| formula | symmetry | method | modulus of rigidity (G) [GPa] | E-modulus [GPa] |
|---|---|---|---|---|
| triclinic Ag(BF4)F2 | P-1 | r²SCAN+rVV10 | 11 | 28 |
| monoclinic Zr3TiN5 | Cm | DFT-r2SCAN | 120 | 303 |
| monoclinic Li4CaGd2Al2N6 | C2/m | DFT-r2SCAN | 91 | 215 |
| monoclinic NiRuTe4 | P21/c | r²SCAN+rVV10 | 63 | 151 |